Q: What does r2SCAN+rVV10 give for C₁₀H₆Br₂Cl₄CuN₂ in No. 15?
A: The splitting between the top valence band and the next same-spin band is 0.00 eV.

Task: estimate the r2SCAN result for Cu3Au-type NaPb₃.
Answer: mean Bader charge on sodium atoms 0.80 e and mean Bader charge on lead atoms -0.27 e